First-principles data

r²SCAN predicts that monoclinic La2CrMoO8 (C2) (remark: doubtful: the cell and its end members may not have kept one structure) has a LaMoO4–LaCrO4 mixing energy (C2/c endmembers as reference) of -54.78 meV/atom.